DFT results

amorphous HfO<sub>2</sub> film surface carrying 6.7 fluorine atoms per nm², etch step *HfF4 + *O + HF(g) + HF(g) → *HfF4-F + *O-H + HF(g) (HF splitting its H-F bond over HfF4 and O, with a second HF as the proton's relay), initial bond lengths at one Hf site: Hf–O 1.96, 2.03, 2.03 Å, Hf–F 2.16, 2.18, 2.25, 2.43 Å, cell area 1.19 nm² by rev-vdW-DF2//r²SCAN+rVV10 (remark: not checked against measurements; a barrierless path may exist; a higher saddle may lie on the way; one patch of a glass that a learned potential made; one site of one small amorphous model; the saddle covers only a later part of the step; the saddle may be that of another motion; the surface is metastable, as it has a lower form) => activation barrier (from the start of the path) 0.53 eV, transition-state energy (relative to the separated reactants) -1.44 eV